Calculated properties

According to hybrid DFT (HSE06), an O vacancy with 2 N in place of 2 O beside it near the interface of Al2O3 on As-terminated In0.5Ga0.5As(001) (1.0 Å into amorphous Al₂O₃ from interface 1, the upper As-terminated In₀.₅Ga₀.₅As(001) face against Al₂O₃) (remark: one site in one model) has an integrated spin density in charge state -2 of 0.00 μB.
According to ωB97M-V//ωB97X-D3(BJ), the gas-phase protolysis MgCp2 + CH3OH → Mg(CH3O)Cp + CpH has an enthalpy of reaction at 298 K of 37.8 kJ/mol, a Δ_rG(100 °C, 1 bar) of 27.4 kJ/mol, a Δ_rG(200 °C, 1 bar) of 25.3 kJ/mol, a Δ_rG(300 °C, 1 bar) of 23.4 kJ/mol and a Δ_rG(400 °C, 1 bar) of 21.6 kJ/mol.
According to rev-vdW-DF2//r²SCAN+rVV10, the reaction Hf* + F* + HI(g) → HfI* + HF(g) at a top Hf atom (originally bonded to 6 F) on HfOF₂ in the amorphous phase (1.39 nm² slab cell) (remark: not checked against measurements; one site of one small amorphous model) has a ligand-uptake reaction energy of 0.44 eV.
At the DD-RSH-CAM level, a Pb atom occupying an Al lattice site (PbAl) in ordered Ga₀.₂₅Al₀.₇₅P (P4̄3m) (alloy with ordered site occupancies) (remark: a lower state may be missing; a charge may not be stable; a further charge may be stable; this method missed its lab check) shows a lowest stable charge state of -1 e.
According to HISS, interstitial hydrogen near the interface between Si₂N₂O and Si(001) (depth 1.0 Å into Si measured from interface 1, 1 Si neighbours bonded at charge +1, 1 Si at charge -1, Fermi energy at the Si VBM, H₂-molecule reference) (remark: one site in one model; not checked against measurements) has a formation energy (q = 0) of 1.21 eV.
At the DFT (r2SCAN) level, an In atom (bonded to 5 O; 3.57 Å from the defect) at an O vacancy holding two H (charge 0; as two H on metals; the missing O was bonded to 1 In and 2 Ga; nearest metals Ga at 2.0 Å, Ga at 2.2 Å, In at 2.7 Å, In at 3.4 Å and In at 3.6 Å) in a-In–Ga–Zn–O with cation ratio In:Ga:Zn = 3:1:1 (remark: not checked against measurements; a learned potential made the glass; with the core hole its sign may differ) shows an In 1s binding energy shift in the initial-state approximation, relative to the In mean in the pristine film of -0.24 eV and an initial-state chemical shift of the In 1s XPS binding energy from the same atom's defect-free value of 0.13 eV.
According to r²SCAN ΔSCF, an In atom (neighbours O at 2.08, 2.10, 2.12, 2.16 and 2.17 Å; nearest metal Ga at 3.26 Å; 1.92 Å from the defect) at an O vacancy (charge +2; the missing O was bonded to 1 In and 2 Ga; nearest metals Ga at 1.8 Å, In at 1.9 Å, Ga at 2.9 Å, Ga at 3.2 Å and In at 3.7 Å) in amorphous In-Ga oxide (In:Ga = 1:1) (remark: not checked against measurements; a learned potential made the glass; without the cell's charged background, about 0.2 eV higher per unit of positive charge) has a ΔBE(In 3d) relative to the In mean in the defect-free film of 0.11 eV.
According to DFT (r2SCAN), an O atom (bonded to 2 Ga and 1 Zn; 3.97 Å from the defect) at an O vacancy (charge +2; the missing O was bonded to 2 Ga and 2 Zn; nearest metals Ga at 2.2 Å, Ga at 2.4 Å, Zn at 2.5 Å, Zn at 2.8 Å and Ga at 3.4 Å) in a-Ga-Zn-O (cation ratio Ga:Zn = 5:1) (remark: not checked against measurements; a learned potential made the glass; without the cell's charged background, about 0.2 eV higher per unit of positive charge; with the core hole its sign may differ) has an O 1s binding energy shift in the initial-state approximation, relative to the O mean in the pristine film of 0.42 eV and an initial-state chemical shift of the O 1s XPS binding energy from the same atom's defect-free value of 0.15 eV.